Calculated properties

We ran hybrid DFT (HSE06) on the Fe-vacancy pair (Fe_Ga–V_Ga) in α-gallium mononitride (charge -2, spin 3, about C1 symmetry, nucleus: N with 1 Fe at 1.84 Å and 2 Ga at 1.86 to 1.87 Å, 1.84 Å from the atom with the most spin) (remark: the sign means little, as η is near 1) and found that its ¹⁴N NQCC is 1.18 MHz and its asymmetry parameter η is 0.97.
We ran PBE0-D3(BJ) on gaseous ZrF4(PMe3) and found that its electric dipole moment is 6.13 D, its E(HOMO) is -7.76 eV, its calculated HOMO–LUMO gap is 7.09 eV, its vibrational zero-point energy is 320.6 kJ/mol, its S° at T = 298 K is 496 J/(mol K) and its harmonic wavenumber of the strongest infrared band is 641 cm⁻¹.
When the bcc Mo(110) / D022 Al3Ti(112) junction (listed from the bottom up, matched at 12:3 surface cells, strained by up to 0.8%, close-packed rows parallel) is calculated with DFT (r2SCAN) (remark: this method missed its lab check; an idealized interface; it has moments that may be an artifact), the W_a for Al3Ti over Mo is 4.19 J/m2.
We ran r²SCAN+rVV10 on wurtzite AlN with Zn on 16.7% of the cation sites and Ge on 16.7% of the cation sites (stress-free, one quasi-random Al32Zn8Ge8N48 cell) and found that its ε_11^S (static, ⊥ c) is 8.70 and its static relative permittivity ε_r along c at constant strain is 9.82.